HSE06 run on ordered Ta0.5Nb0.5P(010) surface [Imm2, #44], 10.0 Å film finished: calculated Eg = 0.00 eV
PBEsol run on cinnabar-type HgSe [P3121], (10-10) surface, 9.8 Å film finished: calculated Eg = 0.98 eV [experimental value: bulk HgSe (F-43m): band gap 0.0 eV (zero-gap material)]
vdW-DF-cx run on HfSiZrTiO8 [Pmm2, #25] (remark: doubtful: the cell and its end members may not have kept one structure) finished: E_mix (ref. Hf2ZrTiO8 and Si2ZrTiO8, both Pmm2) = 44.26 meV atom⁻¹
r2SCAN+rVV10 run on NaYAsBr [R3m], (11-20) surface, 12.4 Å film finished: valence band maximum below the vacuum level = 4.37 eV